DFT results

ScInN2 (R3m), Ge substituting for N (site 1 of 8), 1 in 24 by r²SCAN → lattice constant a 3.281 Å, lattice constant c 63.62 Å, mean distance from the doped site to its 6 nearest neighbours 2.507 Å, change in volume per atom 3.031 %